| formula | space group | theory | formation energy [eV per atom] |
|---|---|---|---|
| ordered InP$_{0.25}$As$_{0.75}$ | C2/m | BEEF-vdW | 0.00 |